Crystal & Space group & Method & DOS at E$_{F}$ [per eV per atom] \\
\hline
Zr$_{3}$Ti$_{2}$Bi$_{3}$ & P6$_{3}$/mcm & r2SCAN & 0.87 \\